We ran r²SCAN+U on V₅Ba₅O₁₄ (C2, no. 5) and found that its Ba 5p orbital occupancy per atom is 5.9, its normalized first moment of the occupied Ba 5p projected density of states about the VBM is -12.86 eV, its V 3d orbital occupancy per atom is 3.1, its normalized first moment of the occupied V 3d projected density of states about the VBM is -3.80 eV, its O 2p orbital occupancy per atom is 5.0 and its normalized first moment of the occupied O 2p projected density of states about the VBM is -4.44 eV. When La2Pd4Ge3Si (P-4m2) is calculated with r2SCAN, the Ge 4s orbital occupancy per atom is 1.4, the DOS-weighted average of E − E_F over occupied Ge 4s states is -8.86 eV, the Ge 4p orbital occupancy per atom is 2.8, the DOS-weighted average of E − E_F over occupied Ge 4p states is -3.06 eV, the Si 3p orbital occupancy per atom is 2.7 and the DOS-weighted average of E − E_F over occupied Si 3p states is -3.25 eV. We ran r2SCAN on Zn₂KGe₂ (I4/mmm, no. 139) and found that its Ge 4p orbital occupancy per atom is 3.6 and its DOS-weighted average of E − E_F over occupied Ge 4p states is -2.57 eV. When MnK₂H₅ (P4/mmm, no. 123) is calculated with r2SCAN, the K 3p orbital occupancy per atom is 6.0, the normalized first moment of the occupied K 3p projected density of states about the VBM is -14.84 eV, the Mn 3d orbital occupancy per atom is 5.4, the normalized first moment of the occupied Mn 3d projected density of states about the VBM is -3.64 eV, the H 1s orbital occupancy per atom is 1.4 and the normalized first moment of the occupied H 1s projected density of states about the VBM is -3.79 eV. We ran r2SCAN on Cu₂LaBaO₅ (P4/mmm, no. 123) and found that its Ba 5p orbital occupancy per atom is 5.9, its DOS-weighted average of E − E_F over occupied Ba 5p states is -10.99 eV, its La 5d orbital occupancy per atom is 1.2, its DOS-weighted average of E − E_F over occupied La 5d states is -3.27 eV, its La 4f orbital occupancy per atom is 0.3 and its DOS-weighted average of E − E_F over occupied La 4f states is -2.02 eV. When C₁₀H₂₄ClGaN₂O₂ (P-1, no. 2) is calculated with r²SCAN+rVV10, the N 2p orbital occupancy per atom is 3.1, the normalized first moment of the occupied N 2p projected density of states about the VBM is -4.60 eV, the H 1s orbital occupancy per atom is 0.7, the normalized first moment of the occupied H 1s projected density of states about the VBM is -4.98 eV, the Ga 4s orbital occupancy per atom is 0.7 and the normalized first moment of the occupied Ga 4s projected density of states about the VBM is -6.40 eV. When Pt₂Sc₂Ca (I4/mmm, no. 139) is calculated with r2SCAN, the Sc 3d orbital occupancy per atom is 1.9, the DOS-weighted average of E − E_F over occupied Sc 3d states is -2.40 eV, the Pt 5d orbital occupancy per atom is 9.1 and the DOS-weighted average of E − E_F over occupied Pt 5d states is -3.81 eV. We ran r2SCAN on SnAgYS₄ (Imma, no. 74) and found that its Ag 4d orbital occupancy per atom is 9.8, its normalized first moment of the occupied Ag 4d projected density of states about the VBM is -2.83 eV, its Y 4d orbital occupancy per atom is 1.6, its Sn 5s orbital occupancy per atom is 1.2, its normalized first moment of the occupied Sn 5s projected density of states about the VBM is -8.04 eV and its Sn 5p orbital occupancy per atom is 1.9. We ran r²SCAN+rVV10 on ordered W₀.₇₅Mo₀.₂₅Se₁.₅S₀.₅ (P3m1, no. 156) and found that its S 3p orbital occupancy per atom is 4.3 and its normalized first moment of the occupied S 3p projected density of states about the VBM is -4.40 eV. When Eu₃GdP₄O₁₆ (Cm, no. 8) is calculated with r2SCAN, the Eu 5d orbital occupancy per atom is 1.1, the normalized first moment of the occupied Eu 5d projected density of states about the VBM is -3.49 eV, the Eu 4f orbital occupancy per atom is 6.2, the normalized first moment of the occupied Eu 4f projected density of states about the VBM is -0.79 eV, the Gd 5d orbital occupancy per atom is 1.1 and the normalized first moment of the occupied Gd 5d projected density of states about the VBM is -3.45 eV. When Al₆RhLa (P4/mmm, no. 123) is calculated with r2SCAN, the La 5d orbital occupancy per atom is 2.3, the DOS-weighted average of E − E_F over occupied La 5d states is -2.28 eV, the La 4f orbital occupancy per atom is 0.2, the DOS-weighted average of E − E_F over occupied La 4f states is -1.37 eV, the Rh 4d orbital occupancy per atom is 8.6 and the DOS-weighted average of E − E_F over occupied Rh 4d states is -3.01 eV. When AgCu₄Ca (F-43m, no. 216) is calculated with r2SCAN, the Cu 3d orbital occupancy per atom is 9.8, the DOS-weighted average of E − E_F over occupied Cu 3d states is -3.07 eV, the Ag 4d orbital occupancy per atom is 9.9 and the DOS-weighted average of E − E_F over occupied Ag 4d states is -5.08 eV. We ran r2SCAN on MgRb₆F₈ (Fm-3m, no. 225) and found that its Rb 4p orbital occupancy per atom is 6.0, its normalized first moment of the occupied Rb 4p projected density of states about the VBM is -7.48 eV, its F 2p orbital occupancy per atom is 5.9 and its normalized first moment of the occupied F 2p projected density of states about the VBM is -0.61 eV. When Gd₂GeO₅ (Pnma, no. 62) is calculated with r2SCAN, the Gd 5d orbital occupancy per atom is 1.1, the normalized first moment of the occupied Gd 5d projected density of states about the VBM is -2.53 eV, the Gd 4f orbital occupancy per atom is 7.1, the normalized first moment of the occupied Gd 4f projected density of states about the VBM is -2.21 eV, the Ge 4s orbital occupancy per atom is 0.6 and the normalized first moment of the occupied Ge 4s projected density of states about the VBM is -7.15 eV. We ran r2SCAN on Mn3FePt12 (P4/mmm) and found that its Mn 3d orbital occupancy per atom is 5.5, its DOS-weighted average of E − E_F over occupied Mn 3d states is -2.86 eV, its Fe 3d orbital occupancy per atom is 6.4, its DOS-weighted average of E − E_F over occupied Fe 3d states is -4.17 eV, its Pt 5d orbital occupancy per atom is 9.0 and its DOS-weighted average of E − E_F over occupied Pt 5d states is -3.51 eV. When YLaSe₃ (Pmmn, no. 59) is calculated with r²SCAN+rVV10, the La 5d orbital occupancy per atom is 1.7, the La 4f orbital occupancy per atom is 0.2, the normalized first moment of the occupied La 4f projected density of states about the VBM is -1.52 eV, the Y 4d orbital occupancy per atom is 1.8, the Se 4p orbital occupancy per atom is 4.7 and the normalized first moment of the occupied Se 4p projected density of states about the VBM is -2.25 eV. When LiAlI₄O₁₂ (P-1, no. 2) is calculated with r²SCAN+rVV10, the Al 3p orbital occupancy per atom is 0.7, the normalized first moment of the occupied Al 3p projected density of states about the VBM is -4.89 eV, the I 5p orbital occupancy per atom is 2.2, the normalized first moment of the occupied I 5p projected density of states about the VBM is -5.18 eV, the O 2p orbital occupancy per atom is 5.0 and the normalized first moment of the occupied O 2p projected density of states about the VBM is -2.47 eV. When VH₂P₃O₁₀ (P2₁/c, no. 14) is calculated with r²SCAN+U, the O 2p orbital occupancy per atom is 4.9 and the normalized first moment of the occupied O 2p projected density of states about the VBM is -4.81 eV. We ran r2SCAN on Ag₃Pt₂Sc₄ (P-3m1, no. 164) and found that its Sc 3d orbital occupancy per atom is 1.8, its DOS-weighted average of E − E_F over occupied Sc 3d states is -2.20 eV, its Pt 5d orbital occupancy per atom is 9.0, its DOS-weighted average of E − E_F over occupied Pt 5d states is -3.63 eV, its Ag 4d orbital occupancy per atom is 9.8 and its DOS-weighted average of E − E_F over occupied Ag 4d states is -5.25 eV. We ran r²SCAN+rVV10 on C₁₆H₁₈CuN₄O₁₂ (P-1, no. 2) and found that its N 2p orbital occupancy per atom is 3.5, its normalized first moment of the occupied N 2p projected density of states about the VBM is -6.69 eV, its H 1s orbital occupancy per atom is 0.5, its normalized first moment of the occupied H 1s projected density of states about the VBM is -7.61 eV, its Cu 3d orbital occupancy per atom is 9.2 and its normalized first moment of the occupied Cu 3d projected density of states about the VBM is -1.93 eV. We ran r2SCAN on Pd2InGa5 (Immm) and found that its Pd 4d orbital occupancy per atom is 9.2, its DOS-weighted average of E − E_F over occupied Pd 4d states is -3.99 eV, its In 5s orbital occupancy per atom is 1.2, its DOS-weighted average of E − E_F over occupied In 5s states is -5.02 eV, its In 5p orbital occupancy per atom is 1.6 and its DOS-weighted average of E − E_F over occupied In 5p states is -3.43 eV. When IrRhMn₂Ti₂Ge₂ (P-4m2, no. 115) is calculated with r2SCAN, the Ir 5d orbital occupancy per atom is 8.0, the normalized first moment of the occupied Ir 5d projected density of states about the VBM is -4.22 eV, the Ge 4s orbital occupancy per atom is 1.3, the normalized first moment of the occupied Ge 4s projected density of states about the VBM is -10.55 eV, the Ge 4p orbital occupancy per atom is 3.1 and the normalized first moment of the occupied Ge 4p projected density of states about the VBM is -4.92 eV. We ran r2SCAN on Sn₃Pd₄NiSr₂ (P-4m2, no. 115) and found that its Ni 3d orbital occupancy per atom is 8.9, its DOS-weighted average of E − E_F over occupied Ni 3d states is -1.38 eV, its Pd 4d orbital occupancy per atom is 9.4, its DOS-weighted average of E − E_F over occupied Pd 4d states is -3.25 eV, its Sn 5s orbital occupancy per atom is 1.5 and its DOS-weighted average of E − E_F over occupied Sn 5s states is -7.62 eV. We ran r²SCAN+rVV10 on C₅H₁₀Cl₂CuN₄ (P-1, no. 2) and found that its H 1s orbital occupancy per atom is 0.7, its normalized first moment of the occupied H 1s projected density of states about the VBM is -4.65 eV, its Cl 3p orbital occupancy per atom is 5.5 and its normalized first moment of the occupied Cl 3p projected density of states about the VBM is -2.12 eV. We ran r2SCAN on AgSrF₆ (P-1, no. 2) and found that its Ag 4d orbital occupancy per atom is 8.6, its normalized first moment of the occupied Ag 4d projected density of states about the VBM is -4.88 eV, its F 2p orbital occupancy per atom is 5.6 and its normalized first moment of the occupied F 2p projected density of states about the VBM is -2.54 eV. When MnBe₂Cl₆ (C2/c, no. 15) is calculated with r²SCAN+U, the Mn 3d orbital occupancy per atom is 5.2, the normalized first moment of the occupied Mn 3d projected density of states about the VBM is -2.35 eV, the Cl 3p orbital occupancy per atom is 5.4 and the normalized first moment of the occupied Cl 3p projected density of states about the VBM is -1.90 eV. When ScThI6 (P-31m) is calculated with r²SCAN+rVV10, the Sc 3d orbital occupancy per atom is 1.7, the normalized first moment of the occupied Sc 3d projected density of states about the VBM is -2.38 eV, the Th 6d orbital occupancy per atom is 2.4, the Th 5f orbital occupancy per atom is 0.6, the normalized first moment of the occupied Th 5f projected density of states about the VBM is -2.42 eV and the I 5p orbital occupancy per atom is 5.2. We ran r²SCAN+rVV10 on CuC₃N₂H₄Cl₃ (P-1, no. 2) and found that its Cu 3d orbital occupancy per atom is 9.4, its normalized first moment of the occupied Cu 3d projected density of states about the VBM is -1.93 eV, its C 2p orbital occupancy per atom is 2.7, its normalized first moment of the occupied C 2p projected density of states about the VBM is -5.46 eV, its N 2p orbital occupancy per atom is 3.1 and its normalized first moment of the occupied N 2p projected density of states about the VBM is -6.80 eV. We ran r2SCAN on Mn₃Hf₂Si (C2/m, no. 12) and found that its Hf 5d orbital occupancy per atom is 3.2, its DOS-weighted average of E − E_F over occupied Hf 5d states is -2.04 eV, its Mn 3d orbital occupancy per atom is 5.7, its DOS-weighted average of E − E_F over occupied Mn 3d states is -2.43 eV, its Si 3p orbital occupancy per atom is 3.1 and its DOS-weighted average of E − E_F over occupied Si 3p states is -3.83 eV. We ran r2SCAN on Rb3AgCd2F9 (P-3m1) and found that its F 2p orbital occupancy per atom is 5.8 and its DOS-weighted average of E − E_F over occupied F 2p states is -3.38 eV. We ran r²SCAN+rVV10 on Bi₂O₆C₄ (C2/m, no. 12) and found that its Bi 6s orbital occupancy per atom is 1.7, its normalized first moment of the occupied Bi 6s projected density of states about the VBM is -8.75 eV, its Bi 6p orbital occupancy per atom is 1.4, its normalized first moment of the occupied Bi 6p projected density of states about the VBM is -4.11 eV, its C 2p orbital occupancy per atom is 2.2 and its normalized first moment of the occupied C 2p projected density of states about the VBM is -6.75 eV. We ran r²SCAN+rVV10 on ordered Cs₀.₅Li₀.₅PuS₂ (Cmcm, no. 63) and found that its Cs 5p orbital occupancy per atom is 5.9, its normalized first moment of the occupied Cs 5p projected density of states about the VBM is -8.70 eV, its Pu 6d orbital occupancy per atom is 2.0, its Pu 5f orbital occupancy per atom is 5.3, its normalized first moment of the occupied Pu 5f projected density of states about the VBM is -1.03 eV and its S 3p orbital occupancy per atom is 4.7.